A neutral Rh vacancy (5-fold site) in Sr2Rh3PdGe4 [P-4m2] (30-atom cell) was studied in r2SCAN meta-GGA, where its mean radial displacement of the defect's first coordination shell (positive outward) equals -0.022 Å and its maximum host-atom displacement Δr_max equals 0.222 Å.
The (0 1 0) facet of nickel monoboride (NiB) [No. 62] (8.9 Å thick) was studied in r2SCAN meta-GGA, where its mean nearest-neighbor separation equals 1.921 Å, its height difference between the highest and lowest nuclei in the film equals 7.266 Å and its shortest interatomic contact equals 1.762 Å.